Simulation summary

## MnCr2O8 [P-3]
r2SCAN+U+rVV10 results
shortest Cr–O distance: 1.56 Å
shortest Mn–O distance: 1.87 Å

## Bi2O5S [P1, No. 1]
r2SCAN meta-GGA results
remark: signs depend on the cell's orientation
SHG coefficient d33: -1.19 pm/V
SHG coefficient d14: -0.60 pm/V
SHG coefficient d16: -0.10 pm/V
SHG coefficient d32: 0.07 pm/V